DFT results

Co2 Fe1 (space group P-6m2), (11-20) surface plane, 7.3 Å thick layer / rev-vdW-DF2 / work function 4.5 eV
As1 Nb2 P1 (space group Imm2), (0 1 0) surface plane, 6.9 Å thick layer / DFT-PBEsol / work function 4.8 eV
CoCu (space group P-6m2), (11-20) surface, 8.6 Å film / PW91 / work function 4.5 eV
Hf1 Se8 Zr3, Br replacing Se (site 2 of 6) in a sheet, substituted fraction x = 1/24 / DFT-r2SCAN (remark: doubtful) / work function 4.9 eV
TiGeSi (space group C2/c), (001) surface, 10.8 Å film / DFT (LDA) / work function 4.2 eV
Bi1 Se4 V1 (space group P2/m), free-standing 2D crystal, 2L / DFT (LDA) / work function 5.7 eV
rutile VO2 (space group P42/mnm), (1 0 0) surface plane, 9.2 Å thick layer / DFT-PBEsol / work function 5.9 eV [measured: VO2 (P21/c): work function 4.81 eV]
TaNbN2 (space group P-6m2), (11-20) surface, 8.9 Å film / DFT-PBEsol / work function 4.0 eV